Computed values

| Crystal | Case | Method | Remark | Initial-state O 1s core-level binding energy shift relative to the O average in the defect-free film [eV] | Change in the atom's initial-state O 1s binding energy on introducing the defect [eV] |
|---|---|---|---|---|---|
| amorphous InGaZnO4 of low density (5.53 g/cm³) | O atom (bonded to 3 In and 1 Ga; to 4 In without the defect; 3.84 Å from the defect) at an O vacancy holding one H (charge -1; as H on metal; the missing O was bonded to 4 In; nearest metals In at 1.9 Å, In at 2.0 Å, In at 2.5 Å, In at 2.7 Å and Ga at 3.6 Å) | DFT-r2SCAN | not checked against measurements; a learned potential made the glass; metals trap two of the electrons, and in HSE06 such forms are almost never as stable as charge +1; includes a lasting rearrangement of the glass; without the cell's charged background, about 0.2 eV higher per unit of positive charge; with the core hole its sign may differ | -0.31 | -0.27 |